Calculated properties

Q: What does DFT-LDA give for TaZrMo2P4 (space group Pmm2)?
A: The electronic density of states near the Fermi level (within about 0.2 eV) is 0.350 states/eV per atom.

Q: What does HSE06 hybrid DFT give for HfGaZn (space group #74)?
A: The electronic density of states near the Fermi level (within about 0.2 eV) is 0.422 states/eV per atom.

Q: What does HSE06 hybrid DFT give for NbWIrCu (space group #25)?
A: The electronic density of states near the Fermi level (within about 0.2 eV) is 0.478 states/eV per atom and the average band velocity magnitude at EF is 5.323 10⁵ m/s.

Task: estimate the WC result for NbCo2B2 (space group #139).
Answer: electronic density of states near the Fermi level (within about 0.2 eV) 0.655 states/eV per atom

Q: What does HSE06+D3(BJ) give for 1T-TaS2?
A: The electronic density of states near the Fermi level (within about 0.2 eV) is 0.391 states/eV per atom and the average band velocity magnitude at EF is 6.604 10⁵ m/s.

Task: estimate the r2SCAN meta-GGA result for Ta4Ga2CN (space group P-3m1).
Answer: electronic density of states near the Fermi level (within about 0.2 eV) 0.297 states/eV per atom

Task: estimate the HSE06 hybrid DFT result for La4CuIn3 (space group Pmm2) (+1% uniaxial strain along [010]).
Answer: electronic density of states near the Fermi level (within about 0.2 eV) 0.692 states/eV per atom, E_strained − E_unstrained 0.367 meV per atom and σ (uniaxial, tension positive) 0.287 GPa

Task: estimate the DFT (PBEsol) result for rock-salt AlAs (space group Fm-3m).
Answer: electronic density of states near the Fermi level (within about 0.2 eV) 0.404 states/eV per atom, average band velocity magnitude at EF 7.612 10⁵ m/s and energy difference ΔE with respect to the zincblende phase 206.2 meV per atom

Task: estimate the r2SCAN meta-GGA result for Ag2CuSiTe4 (space group #121) (+1% uniaxial strain parallel to [001]).
Answer: electronic density of states near the Fermi level (within about 0.2 eV) 0.485 states/eV per atom, E_strained − E_unstrained 0.215 meV per atom and σ (uniaxial, tension positive) 0.330 GPa

Task: estimate the mBEEF result for V2IrC (space group #166).
Answer: electronic density of states near the Fermi level (within about 0.2 eV) 0.687 states/eV per atom and average band velocity magnitude at EF 3.574 10⁵ m/s

Q: What does v2-sregTM give for Hf2GaGe3 (space group #166)?
A: The electronic density of states near the Fermi level (within about 0.2 eV) is 0.626 states/eV per atom.

Q: What does r²SCAN+SOC give for NiCuIn4 (space group P4/mmm) (at 1.5 GPa)?
A: The electronic density of states near the Fermi level (within about 0.2 eV) is 0.336 states/eV per atom.

Task: estimate the r²SCAN+D3(BJ) result for AgCuSn (space group #187) (in the AgCuGa lattice).
Answer: electronic density of states near the Fermi level (within about 0.2 eV) 0.218 states/eV per atom and average band velocity magnitude at EF 9.651 10⁵ m/s

Q: What does WC give for B27 TiSi?
A: The electronic density of states near the Fermi level (within about 0.2 eV) is 0.311 states/eV per atom.

Q: What does r2SCAN meta-GGA give for AuCuSb (space group F-43m) (on the lattice of AuSnSb)?
A: The electronic density of states near the Fermi level (within about 0.2 eV) is 0.433 states/eV per atom and the average band velocity magnitude at EF is 7.768 10⁵ m/s.

Task: estimate the vdW-DF3-opt2 result for CdCu4S4Se (space group R3m).
Answer: electronic density of states near the Fermi level (within about 0.2 eV) 0.791 states/eV per atom